Calculated properties

VO (vanadium oxide) in I-4m2, #119; r²SCAN (remark: doubtful); electronic density of states near the Fermi level (within about 0.4 eV): 0.427 states/eV per atom
VHf3S4Te4 in P3m1, #156; r²SCAN+rVV10; electronic density of states near the Fermi level (within about 0.4 eV): 0.323 states/eV per atom; spin polarization near EF: 38.78 %; maximum atom-resolved spin moment: 1.633 Bohr magnetons
La6GdSe8 in Fm-3m; r²SCAN (remark: doubtful); electronic density of states near the Fermi level (within about 0.4 eV): 0.581 states/eV per atom
Nb6AlGa in P-4m2; r²SCAN; electronic density of states near the Fermi level (within about 0.4 eV): 1.170 states/eV per atom
C20H20F6O4PS12 in P-1, #2, pressure: 1.5 GPa; r²SCAN; electronic density of states near the Fermi level (within about 0.4 eV): 0.062 states/eV per atom
HfRuGe in Ima2; LDA; electronic density of states near the Fermi level (within about 0.4 eV): 0.393 states/eV per atom
Mg-Hf-Ti-Pd compound Mg3HfTi2Pd6 in Cmmm, #65; r²SCAN; electronic density of states near the Fermi level (within about 0.4 eV): 0.746 states/eV per atom
Fe-Pt-Pd-Ni compound Fe3Pt2PdNi6 in Pmm2, #25, pressure: 2.5 GPa; r²SCAN; electronic density of states near the Fermi level (within about 0.4 eV): 0.657 states/eV per atom; spin polarization near EF: -57.29 %; maximum atom-resolved spin moment: 3.320 Bohr magnetons
PI5 in P4/nmm, #129; rev-vdW-DF2 (remark: doubtful); electronic density of states near the Fermi level (within about 0.4 eV): 0.766 states/eV per atom
Y4In2O (yttrium indium oxide) in P2_1/m, #11, under biaxial strain of +2% in the (001) plane, other dimensions fixed; PBEsol; electronic density of states near the Fermi level (within about 0.4 eV): 0.696 states/eV per atom; elastic strain energy: 7.516 meV atom⁻¹; ⟨σ∥⟩ (tension positive): 2.368 GPa
V-Mn-Mo compound V4MnMo3 in Im-3m, #229; optB88-vdW; electronic density of states near the Fermi level (within about 0.4 eV): 0.712 states/eV per atom
Ta3NbW2C3 (tantalum niobium tungsten carbide) in P3m1, #156, ordered P3m1 structure with 0% unlike-atom pairs; LDA; electronic density of states near the Fermi level (within about 0.4 eV): 0.377 states/eV per atom
Fe2Rh8Zn2SnPb3 in I4/mmm, #139, uniaxially strained by +0.8% along [001]; r²SCAN; electronic density of states near the Fermi level (within about 0.4 eV): 0.478 states/eV per atom; spin polarization near EF: -41.62 %; maximum atom-resolved spin moment: 3.418 Bohr magnetons; elastic strain energy: 0.255 meV atom⁻¹; uniaxial stress (tension positive): 0.869 GPa
Ca-Pd-Cu-Ag compound Ca8Pd6CuAg in Fmm2, #42, under biaxial strain of -4.5% in the (100) plane, other dimensions fixed; PBEsol; electronic density of states near the Fermi level (within about 0.4 eV): 0.376 states/eV per atom; elastic strain energy: 42.21 meV atom⁻¹; ⟨σ∥⟩ (tension positive): -7.074 GPa
IrP in Pnma; SG4; electronic density of states near the Fermi level (within about 0.4 eV): 0.380 states/eV per atom
Co-Cu-Ni-Al compound Co2Cu2NiAl5 in P-1, #2; HSEsol; electronic density of states near the Fermi level (within about 0.4 eV): 0.326 states/eV per atom